Computed values

1. C15H12Br2O3 (P-1, triclinic): r2SCAN+rVV10 shifted to the HSE06 gap real part of the refractive index at 589 nm with the electric field 26° off the a axis 1.64, refractive index at 589 nm in a direction 32° from the b axis 1.91, refractive index at 589 nm at 41° to the c axis 2.14